Simulation summary

Q: What does DD-PBE0 on HSE06 geometries give for S on N's site next to Ti on Al's site in wurtzite AlN [P63mc] (charge +1, spin 1/2, about Cs symmetry, nucleus: Al with 3 N at 1.85 to 1.86 Å and 1 S at 2.21 Å, 3.79 Å from the atom with the most spin, mean of 2 alike)?
A: The ²⁷Al quadrupolar coupling constant is 11.9 MHz and the local spin population from Voronoi analysis is 0.007 electrons.

Q: What does r²SCAN on HSE06 geometries give for Al-site Re in α-Al2O3 (charge +2, spin 1, about C1 symmetry, nucleus: Al with 6 O at 1.81 to 2.05 Å, 2.9 Å from the atom with the most spin)?
A: The ²⁷Al quadrupolar coupling constant is -3.50 MHz and the local spin population from Voronoi analysis is 0.004 electrons.